{"formula": "polar Pca2₁ Hf0.5Zr0.5O2 containing Mg on 3.12% of cation sites together with compensating O-site vacancies on 1.56% of O sites", "case": "(001)-oriented film at +1% biaxial strain, single Zr16Hf15MgO63 special quasirandom structure", "xc": "r2SCAN+rVV10", "mean polar displacement of the anions from their fluorite sites [Å]": 0.262}
{"formula": "rock-salt SrO with 4 Ba for Sr in 16 formula units", "case": "one quasi-random cell, stress-free, space group P1, pseudocubic axes a ≤ b ≤ c", "xc": "DFT (LDA)", "remark": "the same calculation in r2SCAN+rVV10 missed its lab check", "soft-mode frequency along a [cm-1]": 74, "soft-mode frequency along b [cm-1]": 151, "soft-mode frequency along c [cm-1]": 151, "soft-mode share of the ionic permittivity along a": 0.15, "soft-mode share of the ionic permittivity along b": 0.22, "soft-mode share of the ionic permittivity along c": 0.39}
{"formula": "monoclinic ZrO2", "sg": "P21/c", "case": "Ge on Zr's site next to Ta on Zr's site, charge 0, spin 1/2, about C1 symmetry, nucleus: O with 1 Ge at 1.84 Å and 2 Zr at 2.12 to 2.16 Å, 1.84 Å from the atom with the most spin", "xc": "hybrid DFT (HSE06)", "remark": "this charge is never the stable one", "principal ¹⁷O hyperfine value (smallest in size) [MHz]": -53.4, "principal ¹⁷O hyperfine value (middle in size) [MHz]": -54.0, "principal ¹⁷O hyperfine value (largest in size) [MHz]": -93.6, "core-polarization part of the isotropic ¹⁷O hyperfine coupling [MHz]": 9.96}
{"formula": "beta-silicon nitride", "case": "Pb_Si, charge -1, spin 1/2, about Cs symmetry, nucleus: Pb with 4 N at 2.12 to 2.15 Å, part of the defect and with the most spin", "xc": "r2SCAN on HSE06 geometries", "remark": "this charge is never the stable one", "net spin on the atom (in its Voronoi cell) [electrons]": 0.287}